According to rev-vdW-DF2, I loss from SiH₂I₂* to give SiH₂I* and I* on the Si-terminated (101̄2) facet of TaSi₂ already carrying 9.2 Cl adatoms per nm² (1.53 nm² surface supercell) (remark: the layer has a lower arrangement that the search missed; the barrier may be too high, as the path starts above the reactants' lowest state; the surface itself rearranges; counts from the reactant's rearranged layer; the top may be too high, as its layer is in a higher form than the reactant's; may include a further rebuilding of the surface; the layer is metastable; DFT didn't follow the whole path) has a length of the breaking Si-I bond in the transition state of 2.51 Å, a modulus of the imaginary harmonic frequency of the transition structure on a rigid slab of 66 cm-1, a net atomic Bader charges summed over the adsorbate in the transition state of 0.01 e and a ZPE correction to the forward barrier of -0.07 eV.